First-principles data

r2SCAN + SOC gives ScHTe in P-6m2 a VB spin splitting of 0.00 meV and a SOC-induced conduction-band spin splitting of 1 meV.

r²SCAN gives YIr2Ge4 in Pnma a DOS(E_F) of 0.27 per eV per atom.

HSE gives orthorhombic TlMnP3O9 in Pnma a calculated energy band gap of 5.25 eV.

r2SCAN+rVV10 gives triclinic C8H6N2O5W in P-1 a Bader partial charge averaged over W sites of 1.65 e, a Bader partial charge averaged over C sites of 0.73 e, a Bader partial charge averaged over O sites of -1.21 e, a Bader partial charge averaged over N sites of -1.27 e and a Bader partial charge averaged over H sites of 0.19 e.

r2SCAN+U predicts that orthorhombic CsPuNbO6 in Imma has a magnitude of m_s(Pu) with SOC of 1.96 μ_B.

r2SCAN+rVV10 gives orthorhombic TmYAg2Te4 in Cmm2 a hole eff. mass (c direction) of 0.36 mₑ, a b-axis hole effective mass of 0.48 mₑ and an a-axis hole mass m_h,a of 0.48 mₑ.

r2SCAN + SOC predicts that RbK2CrF8 in P2/m has a magnetocrystalline anisotropy energy per unit volume of 0.0051 MJ/m³ and a magnetic anisotropy ΔE of 0.0062 meV per magnetic atom.

r²SCAN predicts that tetragonal CoAl2 in I4/mmm has a n(Co 3d) per atom summed over filled states of 8.0, a centre of gravity of the occupied Co 3d states with respect to the Fermi energy of -2.99 eV, a n(Al 3p) per atom summed over filled states of 2.3 and a centre of gravity of the occupied Al 3p states with respect to the Fermi energy of -5.10 eV.